Computed values

Formula  Case  Functional  Remark  Result
SiH4 adsorbed on Ru(0001) with an Cl precoverage of 5.9 nm⁻²  in-plane cell area 1.02 nm²  rev-vdW-DF2  a pose with a barely broken bond is lower; an adsorbed state may be short-lived; only a state on top of the layer, and a chemisorbed one may have been missed; it may split as it lands  net adsorbate charge (Bader partitioning of the electron density) 0.00 e; adsorption-induced work function shift Δφ 0.00 eV; highest unscaled harmonic adsorbate frequency ω_max 2178 cm⁻¹
RuCp2 adsorbed on bare Ir(111)  coverage 0.98 per nm², intact  r2SCAN+rVV10  partly dissociated, with a bond stretched by over 18%; at best metastable, as a reacted form is lower in r2SCAN+rVV10  Bader net charge on the adsorbed molecule or its fragments 0.16 e
BH2 adsorbed on Mo(321) with an Cl precoverage of 7.2 nm⁻²  in-plane cell area 1.11 nm²  rev-vdW-DF2  the layer rearranges into a higher form than its reference, and a lower one may exist  net adsorbate charge (Bader partitioning of the electron density) -0.71 e; adsorption-induced work function shift Δφ -0.17 eV; highest unscaled harmonic adsorbate frequency ω_max 1926 cm⁻¹
ZnEt2 adsorbed on GaAs(100)-(2×2), ending in As-S pairs  not dissociated, surface concentration 0.78E14 cm-2  r2SCAN+rVV10  at best metastable, as a reacted form is lower in r2SCAN+rVV10  Bader net charge on the adsorbed molecule or its fragments -0.01 e; change in vacuum level on adsorption -0.19 eV
SiH3 adsorbed on Si-terminated NbSi2(10-12) precovered with 3.9 N(CH3)2 per nm²  1.53 nm² cell  rev-vdW-DF2  -  net adsorbate charge (Bader partitioning of the electron density) -0.30 e; adsorption-induced work function shift Δφ 0.01 eV; highest unscaled harmonic adsorbate frequency ω_max 2196 cm⁻¹
C2H2/NiSi2(111) (Si-terminated, Si precoverage 15.6 nm⁻²)  in-plane cell area 1.15 nm²  rev-vdW-DF2  the surface itself rearranges; the layer rearranges into a lower form than its reference  net adsorbate charge (Bader partitioning of the electron density) -1.27 e; adsorption-induced work function shift Δφ -0.39 eV; highest unscaled harmonic adsorbate frequency ω_max 3037 cm⁻¹
Hf(MeCp)(CH3) adsorbed on Hf/N-terminated HfN(100)  -  rev-vdW-DF2  -  net adsorbate charge (Bader partitioning of the electron density) -0.15 e; work function shift on adsorption at 1 adsorbate per 1.03 nm² 0.05 eV; highest unscaled harmonic adsorbate frequency ω_max 3146 cm⁻¹
PF3 adsorbed on Ni-terminated δ-Ni2Si(100) (axes b < a < c) precovered with 1.9 PF3 per nm²  in-plane cell area 1.05 nm²  rev-vdW-DF2  -  net adsorbate charge (Bader partitioning of the electron density) 0.00 e; adsorption-induced work function shift Δφ 0.12 eV; highest unscaled harmonic adsorbate frequency ω_max 835 cm⁻¹
CH3CH(CH3)NCHCNCH(CH3)CH3 adsorbed on Co/Si-terminated CoSi(100) precovered with 12.8 Si per nm²  1.56 nm² cell  rev-vdW-DF2  -  net adsorbate charge (Bader partitioning of the electron density) -1.87 e; adsorption-induced work function shift Δφ -0.83 eV; highest unscaled harmonic adsorbate frequency ω_max 3047 cm⁻¹
single H atom bound to the Si-terminated tetragonal MoSi2(112) slab already carrying 6.5 Br adatoms per nm²  in-plane cell area 1.24 nm²  rev-vdW-DF2  the surface itself rearranges; the layer has a lower arrangement that the search missed  net adsorbate charge (Bader partitioning of the electron density) -0.27 e; adsorption-induced work function shift Δφ -0.01 eV; highest unscaled harmonic adsorbate frequency ω_max 1728 cm⁻¹
Ni(CH2CHCH2)Cp adsorbed on Ni/Si-terminated NiSi(111) precovered with 7.8 Ni per nm²  1.16 nm² cell  rev-vdW-DF2  -  net adsorbate charge (Bader partitioning of the electron density) -0.72 e; adsorption-induced work function shift Δφ -0.84 eV; highest unscaled harmonic adsorbate frequency ω_max 3111 cm⁻¹
atomic O on Al(CH3)-precovered (3.3 nm⁻²) Al/Co-terminated CoAl(110)  in-plane cell area 0.91 nm²  rev-vdW-DF2  the program warned about an electronic state  net adsorbate charge (Bader partitioning of the electron density) -1.50 e; adsorption-induced work function shift Δφ 0.04 eV; highest unscaled harmonic adsorbate frequency ω_max 511 cm⁻¹
NH2NH adsorbed on Rh(211) precovered with 1.7 (EtCp) per nm²  1.78 nm² cell  rev-vdW-DF2  -  net adsorbate charge (Bader partitioning of the electron density) -0.20 e; adsorption-induced work function shift Δφ -0.11 eV; highest unscaled harmonic adsorbate frequency ω_max 3354 cm⁻¹
CHC(O)CHCC* on Al/Ru-terminated RuAl(110)  -  rev-vdW-DF2  -  net adsorbate charge (Bader partitioning of the electron density) -2.41 e; work function shift on adsorption at 1 adsorbate per 1.01 nm² -0.17 eV; highest unscaled harmonic adsorbate frequency ω_max 3049 cm⁻¹
CO adsorbed on Si-terminated MnP-type RhSi(011) (axes b < a < c) precovered with 6.3 Cl per nm²  in-plane cell area 1.58 nm²  rev-vdW-DF2  -  net adsorbate charge (Bader partitioning of the electron density) -0.14 e; adsorption-induced work function shift Δφ 0.01 eV; highest unscaled harmonic adsorbate frequency ω_max 1935 cm⁻¹
Ni(Me-amd)2 adsorbed on Al/Ni-terminated NiAl(110) precovered with 7.3 CH3 per nm²  1.64 nm² cell, Me-amd: N,N'-dimethylacetamidinate  rev-vdW-DF2  the surface itself rearranges; a bond is so stretched that an adsorbate may be little more than its pieces; the layer rearranges into a higher form than its reference, and a lower one may exist  net adsorbate charge (Bader partitioning of the electron density) -1.76 e; adsorption-induced work function shift Δφ -1.03 eV; highest unscaled harmonic adsorbate frequency ω_max 3138 cm⁻¹
Ga(CH3)3 adsorbed on the clean NiO(100) surface  not dissociated, surface concentration 0.73E14 cm-2  r2SCAN+rVV10  no Hubbard U  Bader net charge on the adsorbed molecule or its fragments 0.02 e; change in vacuum level on adsorption 0.02 eV; magnitude of the net Hirshfeld spin moment on the adsorbate 0.06 μB
CHCC adsorbed on Al/Ir-terminated IrAl(110) precovered with 15.6 Al per nm²  1.02 nm² cell  rev-vdW-DF2  the surface itself rearranges  net adsorbate charge (Bader partitioning of the electron density) -2.30 e; adsorption-induced work function shift Δφ -0.16 eV; highest unscaled harmonic adsorbate frequency ω_max 3108 cm⁻¹
Si3H8 adsorbed at 3.4 acac nm⁻² precoverage on the Si-terminated CoSi2(111) surface  1.49 nm² cell, acac: acetylacetonate  rev-vdW-DF2  the layer has a lower arrangement that the search missed  net adsorbate charge (Bader partitioning of the electron density) 0.01 e; adsorption-induced work function shift Δφ 0.07 eV; highest unscaled harmonic adsorbate frequency ω_max 2175 cm⁻¹
SiH3/monoclinic ZrO2(-111) adsorption system, bare surface  not dissociated, surface concentration 0.75E14 cm-2  r2SCAN+rVV10  -  Bader net charge on the adsorbed molecule or its fragments 0.81 e; change in vacuum level on adsorption -0.03 eV; magnitude of the net Hirshfeld spin moment on the adsorbate 0.03 μB
cyclo[CH(SiI2)CHCHCHCH] adsorbed on Sc/Si-terminated ScSi(010) (axes c < a < b)  -  rev-vdW-DF2  some starts fell apart, so it may be short-lived  net adsorbate charge (Bader partitioning of the electron density) -1.42 e; work function shift on adsorption at 1 adsorbate per 1.16 nm² 0.79 eV; highest unscaled harmonic adsorbate frequency ω_max 3134 cm⁻¹
H2 on clean hexagonal La2O3(0001)  not dissociated, surface concentration 0.83E14 cm-2  r2SCAN+rVV10  -  Bader net charge on the adsorbed molecule or its fragments 0.00 e; change in vacuum level on adsorption -0.04 eV
CoCp2 adsorbed on bare GaN(10-10)  not dissociated, surface concentration 1.01E14 cm-2  r2SCAN+rVV10  partly dissociated, with a bond stretched by over 18%  Bader net charge on the adsorbed molecule or its fragments -0.01 e; change in vacuum level on adsorption -0.69 eV; magnitude of the net Hirshfeld spin moment on the adsorbate 1.02 μB
Si2H6 adsorbed on the hydroxylated (010) surface of β-Ga2O3 bearing 5.8 terminal OH/nm² and 5.8 bridging OH/nm²  not dissociated, surface concentration 0.73E14 cm-2  r2SCAN+rVV10  some Bader basins are ill defined  Bader net charge on the adsorbed molecule or its fragments 0.03 e